## orthorhombic (NH₄)₂Se₂ (space group Amm2)
r²SCAN+SOC results
r²SCAN energy gap with spin-orbit interaction: 0.74 eV

## orthorhombic Zr₂Al (space group Cmcm)
r2SCAN meta-GGA results
R(450 nm): 54 %
R(550 nm): 56 %
R(633 nm): 57 %
R(650 nm): 57 %

## MnPdCu2 (space group Pmmn)
r2SCAN meta-GGA results
minimum Cu–Cu interatomic distance: 2.62 Å
shortest Pd–Cu distance: 2.62 Å
shortest Mn–Pd distance: 2.64 Å

## tetragonal ZrCu₄ (space group I4/m)
r2SCAN meta-GGA results
R(450 nm): 50 %
R(550 nm): 53 %
R(633 nm): 56 %
R(650 nm): 57 %

## orthorhombic Sr₂CdBiAs (space group Cmc2₁)
r²SCAN+rVV10 results
cadmium 4d occupation number per atom: 10
cadmium 4d band centre (filled states only, valence band top at zero): -9.02 eV
bismuth 6s occupation number per atom: 1.8
bismuth 6s band centre (filled states only, valence band top at zero): -10.60 eV
bismuth 6p occupation number per atom: 4.7
bismuth 6p band centre (filled states only, valence band top at zero): -1.78 eV

## tetragonal Y₄IrIn₃ (space group P4/mmm)
r2SCAN meta-GGA results
CIELAB lightness L*: 76
a* (CIELAB colour): -2
b* value: -2
C*: 3

## tetragonal Ba₂Ga₃Al₄Sn (space group P4̄m2)
r2SCAN meta-GGA results
average net Bader charge per Ba atom: 1.19 e
average net Bader charge per Ga atom: -1.31 e
average net Bader charge per Al atom: 0.71 e
average net Bader charge per Sn atom: -1.29 e

## trigonal KCr₂Cl₆ (space group P3̄1m)
r²SCAN+U+rVV10 results
magnetic moment at the Cr site: 3.14 μ_B

## triclinic Co₆O₅F₇ (space group P1)
r²SCAN+U shifted to the HSE06 gap results
n(0): 2.40
ε∞: 5.77
refractive index n (λ = 589 nm): 3.08
optical birefringence (λ → ∞): 0.571
birefringence at 589 nm: 0.667
absorption threshold for vertical transitions at α = 1 μm⁻¹: 1.93 eV

## monoclinic La₅Ga₅Al₂ (space group C2/m)
r2SCAN meta-GGA results
plasma frequency: 2.84 eV
root mean square (RMS) electron velocity on the Fermi surface: 3.74 ×10⁵ m/s
resistivity–mean free path product (ρλ): 23.8 ×10⁻¹⁶ Ω m²
minimum plasma frequency: 2.24 eV
ωp,max: 3.56 eV
electrical resistivity times electron mean free path (ρ·λ) for transport along the best axis: 15.1 ×10⁻¹⁶ Ω m²

## rhombohedral Ag₆AlF₁₂ (space group R3̄)
r2SCAN meta-GGA results
Vzz at the Ag nucleus: -6.83 ×10²¹ V/m²
EFG asymmetry parameter η at the Ag site: 0.63
Vzz at the Al nucleus: 0.41 ×10²¹ V/m²
EFG asymmetry parameter η at the Al site: 0.00
magnitude of the Al quadrupole coupling constant: 1.44 MHz
max. NQR freq. (Al): 0.433 MHz

## tetragonal BaRuAs (space group P4/nmm)
r²SCAN+rVV10 results
DOS at EF: 0.62 per eV per atom

## PdSn2 (space group I41/acd)
r2SCAN meta-GGA results
maximum ρλ over the transport axes: 27.0 ×10⁻¹⁶ Ω m²

## ScZrIr2Ga4 (space group Amm2)
r2SCAN meta-GGA results
shear elastic modulus: 49.8 GPa
elastic modulus (E): 134 GPa
Poisson's ratio ν: 0.35
mass per unit volume: 9.97 g/cm3
bulk modulus B: 140 GPa
Ranganathan–Ostoja-Starzewski anisotropy index: 1.8

## orthorhombic Sc₆CoPt₅ (space group Cmmm)
r2SCAN meta-GGA results
average net Bader charge per Sc atom: 1.65 e
average net Bader charge per Co atom: -0.85 e
average net Bader charge per Pt atom: -1.81 e

## cubic La₂MgIn (space group Fm3̄m)
r2SCAN meta-GGA results
shortest La–In distance: 3.43 Å
shortest La–Mg distance: 3.43 Å